Calculated properties

crystal, symmetry, theory, mean atomic volume [Å³/atom]
triclinic YbNaP2S6, No. 2, rVV10, 23